Computed values

| crystal | space group | system | functional | remark | binding energy (most stable structure identified, positive for attraction and negative for repulsion) [eV] |
|---|---|---|---|---|---|
| Cu | Fm-3m | Ni-F pair (Ni on Cu's site and F on Cu's site), 108-site supercell | RPBE on rescaled r²SCAN geometries | the same calculation in r2SCAN missed its lab check on indium's pairs in Cu and Ag | -0.005 |